Calculated properties

| compound | symmetry | functional | remark | energy of mixing from Cs2NbI6 and Rb2NbI6 in the Fm-3m structure [meV/atom] |
|---|---|---|---|---|
| CsI6NbRb | F-43m, no. 216 | PBEsol | doubtful: the cell and its end members may not have kept one structure | 0.331 |